Simulation summary

HSE predicts that substitutional calcium on the magnesium site (4-fold site) in hexagonal ordered Mg2.5Zn0.5Ga (P63/mmc, #194) (1 out of 30) has a substitutional energy of -0.2 eV.
rVV10 predicts that substitutional antimony on the selenium site (next to 1 Hf and 2 Ta) in monoclinic TiHf2TaSe8 (C2/m, #12) (1 out of 24) has a substitutional energy of 1.7 eV.
GGA-PBEsol gives substitutional lithium on the silicon site (site 5 of 5) in trigonal SiC (P3m1, #156) (1 out of 35) a substitutional energy of 5.8 eV.
GGA-PBEsol gives substitutional indium on the copper site in tetragonal CuBS2 (I-42d, #122) (1 out of 10) a substitutional energy of 3.3 eV.